When silicon incorporated on the lanthanum sublattice next to nitrogen incorporated on the oxygen sublattice in A-type lanthanum(III) oxide (charge +1, spin 1/2, on the O site with 6 La at a mean 2.73 Å, about Cs symmetry, nucleus: La with 6 O at 2.35 to 2.88 Å and 1 N at 2.75 Å, 2.75 Å from the atom with the most spin, mean of 2 alike) is calculated with r2SCAN on HSE06 geometries (remark: this charge is never the stable one; the isotropic part lacks core polarization), the A<sub>iso</sub>(¹³⁹La) is -18.2 MHz and the b(¹³⁹La) (A∥ = a<sub>iso</sub> + 2b) is -1.67 MHz.